a-InGaZnO₄ obtained at a quenching rate of 270 K ps⁻¹, Ga atom (bonded to 4 O at 1.83 to 1.88 Å), defect-free quenched configuration #7 / r²SCAN (remark: such values missed their lab check; a learned potential made the glass) / quadrupole coupling C_Q of ⁷¹Ga: 14.4 MHz / field-gradient asymmetry η: 0.51
amorphous Si₃N₄ slab with NH₂ and NH densities of 4.3 and 4.3 nm⁻² bearing the N-MoF₅* species left when MoF₆ reacts with N-H* and gives off HF, H2 adsorbed, surface cell area 1.16 nm² / r2SCAN+rVV10 (remark: one patch of a glass that a learned potential made; the precursor's own reaction is doubtful; the slab has a lower form) / change in the cell's dipole moment on adsorption (positive if its positive end points outward): 0.00 e Å / zero-point correction to the adsorption energy: 0.05 eV / harmonic entropy of adsorption (250 °C, 1 bar): -69 J/(mol K)
biaxially strained (−1.5%) clean Si(001)-(2×1), reaction Ge2H6(g) → GeH3* + GeH3* (dissociative adsorption; the two halves go to facing atoms of two dimer rows) at whichever two nearby dimer atoms give the lowest path (bare Si and bare Si), 2.29 nm² supercell / rev-vdW-DF2//r2SCAN+rVV10 (remark: r2SCAN+rVV10 missed its lab check on barriers; a state with two lone dangling bonds may have a lower, spin-polarized form) / activation barrier (from the adsorbed state): 0.60 eV / transition-state energy (relative to the separated reactants): -0.04 eV / reverse barrier: 1.68 eV
(100) surface of α-PbO2-type (Pbcn) SnO2, bare, lowest termination found / r2SCAN+rVV10 (remark: not checked against measurements) / surface energy: 2.15 J/m²
gaseous MoCp2(OH), name: bis(cyclopentadienyl)(hydroxo)molybdenum / ωB97M-V without VV10//ωB97X-D3(BJ) (remark: not checked against measurements) / mean static electronic polarizability: 21.1 Å³
gas-phase reaction Zr(OMe)3(OiPr) → Zr(OMe)2(OiPr) + OMe / a collision-limit estimate on ωB97M-V//PBE0-D3(BJ) (remark: not checked against measurements) / log10 of an upper bound on the high-pressure rate constant in s⁻¹ (200 °C): -31.7 / log10 of an upper bound on the high-pressure rate constant in s⁻¹ (300 °C): -22.7 / log10 of an upper bound on the high-pressure rate constant in s⁻¹ (400 °C): -16.3
gaseous Pt(O2CH)⁺, cation of: (formato)platinum / ωB97M-V//ωB97X-D3(BJ) / ground-state spin multiplicity: 1
one Rh atom on free-standing monolayer 1H-MoS2 with a 21.8° tilt boundary of pentagons and heptagons, with S-S bonds / rev-vdW-DF2 on r2SCAN+rVV10 geometries (remark: not checked against measurements; assumes that the spin changes freely; leaving the opening costs more) / barrier to pass through the sheet from its deepest site: 1.76 eV
TaCl5 adsorbed on hydroxylated hexagonal La2O3(0001), with 10.0 OH per nm², coverage 0.83 per nm², intact / ωB97M-V//r2SCAN+rVV10 (remark: not checked against measurements; one of several forms of this termination; the surface is metastable, as it has a lower form; a bond of the surface opens) / adsorption energy (negative if bound): -4.36 eV
the gas-phase ion-pair formation e⁻ + RuF(OH) → Ru(OH)⁺ + F⁻ + e⁻ / CCSD(T)//ωB97X-D3(BJ) (remark: not checked against measurements) / thermochemical threshold energy at 0 K: 9.52 eV
reaction Mo(acac)* → Mo* + acac* on Mo(321), acac: acetylacetonate / harmonic transition-state theory on optB88-vdW//rev-vdW-DF2 (remark: the same calculation in rev-vdW-DF2 missed its lab check on barriers) / log10 of the forward rate constant in s⁻¹ (200 °C): 9.1 / log10 of the forward rate constant in s⁻¹ (300 °C): 9.9 / log10 of the forward rate constant in s⁻¹ (400 °C): 10.4 / log10 of the backward rate constant in s⁻¹ (300 °C, per site at unit coverages): 9.8
decomposition of the WH adsorbate to W and H adatoms on tungsten (110) / rev-vdW-DF2 (remark: this method puts whole depositions too far uphill) / reaction energy (each species adsorbed separately): -0.25 eV